First-principles data

transition-state theory on optB88-vdW//r2SCAN+rVV10 (no better than guessing on published processes) predicts that the initial uptake of tetrakis(dimethylamido)hafnium after the inhibitor trimethoxy(propyl)silane (100 Pa; a layer with a one-molecule gap in each cell wherever it stays) on bare Ru(0001) surface relative to amorphous HfO₂ with 6.7 OH nm⁻² (partial pressure of the precursor: 10 Pa) (remark: r2SCAN+rVV10 missed its lab check on sticking probabilities; first steps on ideal surfaces, not a film's selectivity; one patch of a glass that a learned potential made; the limits are for a further step that takes 1 s or no time; this approach missed its lab check on selectivity; uptake on Ru(0001) may be too high) has a lower bound on log10 of the ratio of uptake rates, Ru(0001) to HfO₂, at 150 °C of 2.5 and a log10(uptake rate on Ru(0001) / uptake rate on HfO₂) at 150 °C, upper limit of 7.7.